Computed values

Formula & Symmetry & Functional & Energy of formation [eV/atom] & experiment \\
\hline
RbO3Cl & R3m & PBEsol & -0.8 & formation enthalpy -392 kJ/mol (298 K) \\
MoZr2C2N & #156 & PET-OMAD-S (machine-learned potential) & -0.9 & - \\
LaRh2Si2 & I4/mmm & PET-OMAD-S (machine-learned potential) & -1.1 & - \\
A15 Zr3Au & - & PBEsol & -0.4 & - \\
LiTlSe2 & #122 & PET-OMAD-S (machine-learned potential) & -0.6 & - \\
TaNbC2 & P4/mmm & PBE & -0.6 & - \\
ordered Sc0.5In0.5N & #156 & PET-MAD-S 1.6 (machine-learned potential) & -1.0 & - \\
ordered AlAs0.5Sb0.5 & #115 & PBEsol & -0.2 & - \\
TaRuRhTi & P4mm & WC & -0.6 & - \\
RhCu & P3m1 & PET-OMAD-S (machine-learned potential) & 0.1 & - \\
TaVC2 & #160 & PBEsol & 0.0 & - \\
NiWMoAl & F-43m & PBEsol & 0.1 & - \\
NbRuSi & F-43m & PET-OMAD-S (machine-learned potential) & -0.3 & - \\
KPbAs & P63/mmc & PBEsol & -0.1 & - \\
ordered Sc0.5Al0.5N & #115 & PET-OMat-S (machine-learned potential) & -1.5 & - \\
Y3Cu2Au & P-3m1 & PBE & -0.5 & - \\